Computed values

At the DFT-r2SCAN level, CePuMg2Hg4 (#166) shows a net magnetization of 0.00 μB/atom. According to r2SCAN+U, KLaMnWO6 (P21) has a net magnetization of 0.00 μB/atom. According to r2SCAN+U, Cu3CoO6 (#65) has a net magnetization of 0.12 μB/atom. According to DFT-r2SCAN, Y3ScRu8 (#160) has a net magnetization of 0.12 μB/atom. At the DFT-r2SCAN level, Sr3Cu3(PO4)4 (#15) shows a net magnetization of 0.00 μB/atom. At the DFT-r2SCAN level, VPdAu (#15) shows a net magnetization of 0.00 μB/atom. According to DFT-r2SCAN, Ba2InF8 (C2/m) has a net magnetization of 0.09 μB/atom. According to r2SCAN+rVV10, MnSn4Se5 (#79) has a net magnetization of 0.00 μB/atom.